First-principles data

amorphous MgSiO3, one Ne atom, at one cell's bottleneck, in a ring of 3 Mg, 3 Si and 6 O atoms, centred 1.6 Å from the nearest atom of the undisturbed glass, closest contact Ne to Mg 2.13 Å; r2SCAN+rVV10 (remark: not checked against measurements; a learned potential made the glass); E_a for permeation (highest transition state on the easiest route through the glass vs. the free gas) 1.90 eV; E_a for diffusion (highest transition state on the easiest route through the glass vs. the most stable site) 2.04 eV; zero-point energy (ZPE) correction to the energy barrier for permeation 0.04 eV
a-Nb2O5, one H2O molecule, at one cell's bottleneck, centred 2.38 Å from the nearest atom of the undisturbed glass, closest contact H to O 1.65 Å; rev-vdW-DF2 on r2SCAN+rVV10 geometries (remark: not checked against measurements; a learned potential made the glass; bonds of the glass change; for the intact gas, which may also react with the glass; a lower path may be missing); E_a for permeation (highest transition state on the easiest route through the glass vs. the free gas) -0.29 eV; E_a for diffusion (highest transition state on the easiest route through the glass vs. the most stable site) 1.09 eV
SiOₓ (amorphous, x = 1.75, cell formula Si40O70), one H2O molecule, at one cell's bottleneck, in a ring of 10 Si and 9 O atoms, centred 2.03 Å from the nearest atom of the undisturbed glass, closest contact H to O 1.68 Å; r2SCAN on r2SCAN+rVV10 geometries (remark: not checked against measurements; the glass is a bond-switching model); E_a for permeation (highest transition state on the easiest route through the glass vs. the free gas) 0.48 eV; E_a for diffusion (highest transition state on the easiest route through the glass vs. the most stable site) 0.80 eV
a-La2Si2O7, one He atom, at one cell's bottleneck, in a ring of 4 La and 4 O atoms, centred 1.65 Å from the nearest atom of the undisturbed glass, closest contact He to O 2.08 Å; rev-vdW-DF2 on r2SCAN+rVV10 geometries (remark: not checked against measurements; a learned potential made the glass; bonds of the glass change); E_a for permeation (highest transition state on the easiest route through the glass vs. the free gas) 0.99 eV; E_a for diffusion (highest transition state on the easiest route through the glass vs. the most stable site) 0.83 eV